{"compound": "unsupported (-111) nanosheet comprising 5 cationic layers of m-HfO2 (P21/c)", "system": "with 4 × (O replaced by 2 F) on each face per 44 Å² cell", "method": "r2SCAN+rVV10", "remark": "not checked against measurements", "surface stress fxx (x along the 6.69 Å cell edge, tensile > 0) [N/m]": 0.05, "surface stress τ transverse to the 6.69 Å unit-cell edge (τ > 0 tensile) [N/m]": -0.98, "shear surface stress along the 6.69 Å cell edge (absolute value) [N/m]": 0.71}